{"compound": "ThTeSe2", "space_group": "P21/m", "system": "carriers: both", "method": "hybrid DFT (HSE06)", "electron mass in HSE06, in the lightest direction [mₑ]": 0.09, "electron mass in HSE06, in the heaviest direction [mₑ]": 3.18, "assured density-of-states mass of the electrons in HSE06 [mₑ]": 1.04, "complexity factor of the electrons in HSE06": 8.5, "assured complexity factor of the electrons in HSE06": 8.5, "least vertical distance from the electrons' band to the next, near its edge, in HSE06 [eV]": 0.18}
{"compound": "AlGe2Te", "space_group": "P-3m1", "system": "carriers: both", "method": "hybrid DFT (HSE06)", "electron mass in HSE06, in the lightest direction [mₑ]": 0.12, "electron mass in HSE06, in the heaviest direction [mₑ]": 0.81, "assured density-of-states mass of the electrons in HSE06 [mₑ]": 0.39, "complexity factor of the electrons in HSE06": 5.4, "assured complexity factor of the electrons in HSE06": 5.1, "least vertical distance from the electrons' band to the next, near its edge, in HSE06 [eV]": 0.19}
{"compound": "PdPtSe2", "space_group": "Pmmm", "system": "carriers: both", "method": "hybrid DFT (HSE06)", "electron mass in HSE06, in the lightest direction [mₑ]": 0.55, "electron mass in HSE06, in the heaviest direction [mₑ]": 0.91, "assured density-of-states mass of the electrons in HSE06 [mₑ]": 0.71, "complexity factor of the electrons in HSE06": 1.1, "assured complexity factor of the electrons in HSE06": 1.1, "least vertical distance from the electrons' band to the next, near its edge, in HSE06 [eV]": 1.96}
{"compound": "CuTeBr", "space_group": "P4122", "system": "carriers: electrons", "method": "hybrid DFT (HSE06)", "electron mass in HSE06, in the lightest direction [mₑ]": 0.55, "electron mass in HSE06, in the heaviest direction [mₑ]": 0.61, "assured density-of-states mass of the electrons in HSE06 [mₑ]": 0.51, "complexity factor of the electrons in HSE06": 0.8, "assured complexity factor of the electrons in HSE06": 0.8, "least vertical distance from the electrons' band to the next, near its edge, in HSE06 [eV]": 0.24}